pristine (010) facet of Pnma NiSi (smallest lattice constant b), surface Ni atom (bonded to 4 Si, and to 2 C of the adsorbate; 0.2 Å above the adsorbate-free surface's top heavy atom) beside intact adsorbed acetylacetone (enol), coverage 0.89 × 10¹⁴ cm⁻²
functional: PBEsol ΔSCF on r2SCAN+rVV10 geometries
remark: its lab check passed, but had no case like this; the thin slab distorts; the surface is metastable, as it has a lower form
XPS chemical shift of Ni 2p3/2 from the substrate component: -0.67 eV